[optB88-vdW//r²SCAN+rVV10] amorphous Si3N4 film surface with NH2 and NH site densities of 4.3 and 4.3 nm⁻², respectively, bis(ethylcyclopentadienyl)ruthenium adsorbed on a full inhibitor layer of butanoic acid (bound by nPrCOOH + NH2* → C4H7O2* + NH3; 4.3 per nm²), 1.16 nm² supercell (remark: not checked against measurements; one patch of a glass that a learned potential made; the slab has a lower form): energy of molecular adsorption, with negative values meaning bound = -1.07 eV
[rev-vdW-DF2//r²SCAN+rVV10] hydroxylated monoclinic ZrO2 (-111) surface with a bridging OH density of 4.5 nm⁻², tetrakis(dimethylamido)hafnium adsorbed on a full inhibitor layer of butylphosphonic acid (bound by BuPO3H2 + OH* → PC4H10O3* + H2O; 4.5 per nm²), less one molecule per cell,, 1.33 nm² supercell (remark: not checked against measurements; the reference layer relaxed to a lower form): energy of molecular adsorption, with negative values meaning bound = -0.79 eV
[optB88-vdW//r²SCAN+rVV10] a-InGaZnO4 with a surface OH coverage of 6.9 per nm², tricarbonyl(trimethylenemethane)ruthenium adsorbed on a full inhibitor layer of (dimethylamino)trimethylsilane (bound by SiMe3(NMe2) + H* → SiC3H9* + C2H7N; 3.4 per nm²), less one molecule per cell,, 1.16 nm² supercell (remark: not checked against measurements; one patch of a glass that a learned potential made; the slab has a lower form): energy of molecular adsorption, with negative values meaning bound = -0.76 eV
[r²SCAN+rVV10] bare (110) face of tungsten, H2 adsorbed on a full inhibitor layer of benzaldehyde (bound by benzaldehyde → C7H5O* + ½ H2; 2.0 per nm²), 1.48 nm² supercell (remark: this method missed its lab check on layers' densities and losses): energy of molecular adsorption, with negative values meaning bound = -0.13 eV
[optB88-vdW//r²SCAN+rVV10] bare TiN(100), (benzene)(1,3-cyclohexadiene)ruthenium adsorbed on a full inhibitor layer of aniline (bound by aniline → C6H6N* + ½ H2; 4.5 per nm²), 1.78 nm² cell (remark: not checked against measurements): energy of molecular adsorption, with negative values meaning bound = -0.70 eV
[r²SCAN+rVV10] a-SiO2 with 4.1 F/nm², Mo(CO)6 adsorbed, 1.45 nm² supercell (remark: not checked against measurements; one patch of a glass that a learned potential made; the slab has a lower form): energy of molecular adsorption, with negative values meaning bound = -0.66 eV
[HSE06-D3(BJ)//r²SCAN+rVV10] Si(100)-2×1:Cl, with a single Cl on every dimer atom, (dimethylamino)trimethylsilane adsorbed, 1.18 nm² supercell (remark: not checked against measurements): energy of molecular adsorption, with negative values meaning bound = -0.49 eV
[HSE06-D3(BJ)//r²SCAN+rVV10] a-Al2O3 with a surface OH coverage of 7.2 per nm², tetrakis(dimethylamido)molybdenum adsorbed on a full inhibitor layer of bis(dimethylamino)dimethylsilane (bound by SiMe2(NMe2)2 + H* → SiC4H12N* + C2H7N; 1.8 per nm²), less one molecule per cell,, 1.11 nm² supercell (remark: not checked against measurements; includes a rearrangement of the surface; its electronic state is in doubt; one patch of a glass that a learned potential made; the slab has a lower form): energy of molecular adsorption, with negative values meaning bound = -1.40 eV
[rev-vdW-DF2//r²SCAN+rVV10] a-HfO2 with a surface OH coverage of 6.7 per nm², tetrakis(dimethylamido)hafnium adsorbed on a full inhibitor layer of ethanol (bound by EtOH + OH* → C2H5O* + H2O; 5.9 per nm²), less one molecule per cell,, 1.19 nm² supercell (remark: not checked against measurements; one patch of a glass that a learned potential made): energy of molecular adsorption, with negative values meaning bound = -0.70 eV
[optB88-vdW//r²SCAN+rVV10] bare (0001) face of ruthenium, MoO2Cl2 adsorbed on a full inhibitor layer of (dimethylamino)trimethylsilane (bound by SiMe3(NMe2) → SiC5H14N* + ½ H2; 1.9 per nm²), 1.57 nm² supercell (remark: not checked against measurements; it binds more strongly between the inhibitors): energy of molecular adsorption, with negative values meaning bound = -0.98 eV
[RPBE//r²SCAN+rVV10] bare (111) face of copper, (dimethylamino)trimethylsilane adsorbed, 0.88 nm² supercell (remark: not checked against measurements): energy of molecular adsorption, with negative values meaning bound = 0.76 eV
[rev-vdW-DF2//r²SCAN+rVV10] bare Mo(110), tricarbonyl(trimethylenemethane)ruthenium adsorbed on a full inhibitor layer of ethanol (bound by EtOH → C2H5O* + ½ H2; 5.9 per nm²), less one molecule per cell,, 1.54 nm² cell (remark: not checked against measurements; it binds more strongly between the inhibitors; the reference layer relaxed to a lower form): energy of molecular adsorption, with negative values meaning bound = -0.10 eV
[r²SCAN+rVV10] Cu2O(100) with 5.6×10¹⁴ cm⁻² bridging OH (copper native oxide model), (2,4-dimethylpentadienyl)(ethylcyclopentadienyl)ruthenium adsorbed, 1.43 nm² supercell (remark: not checked against measurements; crowded by its periodic images): energy of molecular adsorption, with negative values meaning bound = -1.18 eV
[r²SCAN+rVV10] a-Ta2O5 with a surface OH coverage of 4.7 per nm², MoO2Cl2 adsorbed on a full inhibitor layer of butanethiol (bound by BuSH + OH* → C4H9S* + H2O; 3.1 per nm²), less one molecule per cell,, 1.27 nm² supercell (remark: not checked against measurements; one patch of a glass that a learned potential made; the slab has a lower form): energy of molecular adsorption, with negative values meaning bound = -0.98 eV
[ωB97M-V//r²SCAN+rVV10] a-TiO2 with a surface OH coverage of 4.1 per nm², HfCl4 adsorbed, 1.46 nm² supercell (remark: not checked against measurements; one patch of a glass that a learned potential made): energy of molecular adsorption, with negative values meaning bound = -2.22 eV